Compound & Case & Functional & Remark & Shortest axis of the pseudocubic unit cell [Å] & Intermediate edge length of the pseudocubic cell [Å] & Longest cell edge in the pseudocubic setting [Å] \\
\hline
P42/nmc-phase Hf₀.₅Zr₀.₅O₂ whose cation sites are 6.25% Mg and whose O sites are 3.12% vacant, the vacancies compensating the dopant & fully relaxed, single Hf₁₅Zr₁₅Mg₂O₆₂ SQS & LDA & not checked against measurements & 5.018 & 5.022 & 5.082 \\
ZrO₂ + 12.5 at.% Si (cation basis), orthorhombic Pbca, antipolar & fully relaxed, single Zr₂₈Si₄O₆₄ SQS & PBEsol & not checked against measurements & 5.006 & 5.077 & 5.160 \\
tetragonal (P42/nmc) Hf0.75Zr0.25O2 with uncompensated vacancies on 1.56% of the O sites & stress-free, one quasi-random Hf24Zr8O63 cell & LDA & not checked against measurements & 5.008 & 5.008 & 5.101 \\
Ba-substituted polar orthorhombic HfO₂ with Ba on 3.12% of cation sites and 1.56% of the O sites vacant to compensate it & 0% biaxial strain relative to the polar phase's (111) plane, lowest-energy orientation for this phase, one Hf₃₁BaO₆₃ SQS cell & r²SCAN & not checked against measurements & 5.034 & 5.084 & 5.268 \\